formula & symmetry & case & method & remark & substitution energy E$_{sub}$ [eV] \\
\hline
AlRbPH & P6$_3$mc, no. 186 & substitutional Sn impurity at the P site, site fraction 1/18 & r2SCAN & - & 2.7 \\
Sn$_2$BaGe$_2$ & I4/mmm, no. 139 & substitutional Cs impurity at the Ba site, site fraction 1/5 & MACE-MPA-0 (machine-learned potential) & - & 1.1 \\
Bi2GeO5 & Cm & N substituting for O (site 3 of 4), 1 in 20 & HSE06 & - & 5.2 \\
RhIrLaAs$_2$ & Cmme, no. 67 & substitutional Si impurity at the As site (4-fold site), site fraction 1/12 & PBEsol & - & -0.5 \\
Zn2Si3O8 & C2/m & S substituting for O (site 1 of 4), 1 in 24 & HSE06 & - & 3.3 \\
Al$_5$Au$_7$ & C2/m, no. 12 & substitutional Ag impurity at the Au site (next to 4 Al and 9 Au), site fraction 1/21 & LDA & doubtful: it includes the strain energy of another functional's geometry & 0.2 \\
Sn$_4$HfSSe$_9$ & - & substitutional Cl impurity at the Se site (site 2 of 9) in a sheet, site fraction 1/18 & PBEsol & - & -1.3 \\
WCrN$_2$ & Cm, no. 8 & substitutional Al impurity at the Cr site, site fraction 1/8 & PBEsol & - & -0.8 \\